* aniline adsorbed on α-quartz SiO2(0001) with 9.7 geminal silanols per nm², coverage 0.70 per nm², intact: ωB97M-V//r²SCAN+rVV10 (remark: the same calculation in r2SCAN+rVV10 missed its lab check) E_ads (negative for stable adsorption) -0.64 eV